DFT results

HISS predicts that the HfSiO4/Si(001) interface with P substituting the Si of a dangling bond backed by two Si and one O (at a depth of 0.6 Å in Si, measured from interface 2 between its lower (001) face and HfSiO4) (remark: one site in one model; not checked against measurements) has a passivation reaction energy (negative if exothermic) exchanging atoms with black P and Si (Fermi level at mid-gap of Si) of -0.44 eV.
DFT (r2SCAN) gives a Si dangling bond (backed by three Si) with P in place of the Si near the interface of nitrided SiO2 on Si(001) (Si side of interface 1, d = 1.4 Å) (remark: one site in one model; not checked against measurements) a passivation reaction energy (negative if exothermic) exchanging atoms with black P and Si (Fermi level at mid-gap of Si) of -1.44 eV.